* α-cristobalite SiO2(101) at a hydroxyl coverage of 4.9 nm⁻² (one OH per silanol Si), reaction O-SiH3* + iPrOH → O-SiH2(OiPr)* + H2 (co-reactant's ligand exchange; following O-H* + SiH3(NiPr2) → O-SiH3* + HNiPr2; the grafted Si is bonded to one O of the surface), A_cell = 1.63 nm²: transition-state theory on r²SCAN+rVV10 (remark: this method missed its lab check on barriers; a higher saddle may lie on the way) log10 of the rate constant of crossing the barrier in s⁻¹ (from the adsorbed state, 300 °C) 1.1, log10 of the rate constant of crossing the barrier in s⁻¹ (from the adsorbed state, 400 °C) 2.6